Computed values

crystal	space group	case	theory	density of states within about 0.4 eV of the Fermi level [states/eV per atom]
tetragonal ScPt6Al	P4/mmm, No. 123	Al_Sc^0, 32 atoms/cell	rev-vdW-DF2	0.565